Computed values

r2SCAN+rVV10 gives WS2 (tungsten sulfide) [No. 194] (2H, uniaxial tensile stress along [0001]) a true tensile stress at 12.5% strain of 1.74 GPa.